Simulation summary

Q: What does r2SCAN+rVV10 give for Au(111) deposited on NiGe(011)?
A: The work of separation is 1.99 J/m², the work of adhesion (at most twice the metal's surface energy) is 1.99 J/m², the contact angle is 51 degrees and the spacing is 1.88 Å.

Task: estimate the r2SCAN+rVV10 result for Ta(110) on LiAlO2(100) (γ-LiAlO2 structure) (remark: this method failed a lab check: a work of adhesion's change between two substrates).
Answer: contact angle 125 degrees

Q: What does dielectric-dependent PBE0 give for a film of Ga2O3 on single-layer MoTe2 (remark: a learned potential made the glass; this method failed its lab check)?
A: The calculated insulator gap is 4.686 eV.

Q: What does r2SCAN give for Sc3Sr on amorphous HfO2 (remark: a learned potential made the glass)?
A: The work function of the parted electrode is 2.846 eV and the unrelaxed work of separation is 3.546 J/m².